First-principles data

## MoAl₄ [Cm], after r2SCAN structural relaxation, unit cell with c < a < b
LAK + Boltzmann transport with a constant mean free path results
remark: not checked against measurements
three-axis average of the transverse orbital MR at a field-mean free path product of 100 T nm: 1.2 %
three-axis average of the transverse orbital MR at a field-mean free path product of 1000 T nm: 40 %
longitudinal Lorentz-force magnetoresistance Δρ/ρ0 (three-axis mean, B × mean free path = 100 T nm): 0.40 %
longitudinal Lorentz-force magnetoresistance Δρ/ρ0 (three-axis mean, B × mean free path = 1000 T nm): 13 %

## Pt₃Sb₂ [Ibam], after r2SCAN structural relaxation, unit cell with c < a < b
HSE06 + Boltzmann transport with a constant mean free path results
remark: not checked against measurements
three-axis average of the transverse orbital MR at a field-mean free path product of 100 T nm: 2.4 %
three-axis average of the transverse orbital MR at a field-mean free path product of 1000 T nm: 65 %
longitudinal Lorentz-force magnetoresistance Δρ/ρ0 (three-axis mean, B × mean free path = 100 T nm): 0.88 %
longitudinal Lorentz-force magnetoresistance Δρ/ρ0 (three-axis mean, B × mean free path = 1000 T nm): 17 %